First-principles data

transition-state theory on ωB97M-V//r²SCAN+rVV10 run on amorphous Al2O3 with 7.2 OH per nm², reaction O-H* + benzaldehyde → O-(benzaldehyde·H)*, 1.11 nm² cell, gas at 10 Pa (remark: r2SCAN+rVV10 missed its lab check on sticking probabilities; a higher saddle may lie on the way; no saddle was found; one patch of a glass that a learned potential made; other bonds change too; the path is probably at a poor site; the product can fall back, so it assumes a further step that takes 1 s; the slab has a lower form) finished: common logarithm of the net per-site reaction rate in s⁻¹ at 150 °C, competition from other reactions ignored = -5.0, common logarithm of the net per-site reaction rate in s⁻¹ at 250 °C, competition from other reactions ignored = -6.9, common logarithm of the net per-site reaction rate in s⁻¹ at 350 °C, competition from other reactions ignored = -8.3, common logarithm of the net per-site reaction rate in s⁻¹ at 450 °C, competition from other reactions ignored = -9.3
DFT (r2SCAN) run on the C54 TiSi2(001) / 15.3 O atoms per nm² / C54 TiSi2(001) junction, listed from the bottom up, close-packed rows parallel, with a the shortest axis and c the longest (remark: an idealized interface; a lower structure may exist) finished: mean Bader net charge q of the O atoms in the interfacial layer = -1.54 e, closest O-Si approach = 1.58 angstrom, closest O-Ti approach = 1.92 angstrom